Simulation summary

Calculations on Fr2BiCu3F11 [Pm] with r²SCAN+U yield a calculated minimum vertical gap between the valence and conduction bands of 2.59 eV. Calculations on the (100) surface plane of silver indium sulfide [No. 227] with r²SCAN yield an ionisation energy of 5.29 eV. Calculations on Ca<sub>5</sub>Fe<sub>2</sub>(CO<sub>3</sub>)<sub>8</sub> [No. 1] with r²SCAN yield an atomic volume of 11.7 Å3/atom. With r²SCAN, we obtain for the (10-10) surface plane of barium manganite [No. 187] a specific surface energy of 0.94 J/m².